(10-10) Li2In3Ge3 surface in P63cm, No. 185 by PBEsol => E_surf 0.6 J/m²
Li2Mg3Be12SiN12 in P-31m, No. 162 by r2SCAN with the gap of HSE06, with independent particles => largest principal refractive index in the long-wavelength limit 2.13, single-oscillator energy E_0 10.3 eV
HfTaCN in P-3m1, No. 164 by r2SCAN => modulus of rigidity (G) 185 GPa, tensile modulus 458 GPa
HfVO3 in Pna21, No. 33 by r2SCAN+U => MFP above which phonons contribute half of κ_L at room temperature from the Boltzmann transport equation with r²SCAN+U 59.3 nm, four-phonon scattering fraction for heat-carrying modes at room temperature from the Boltzmann transport equation with r2SCAN+U 3.0 %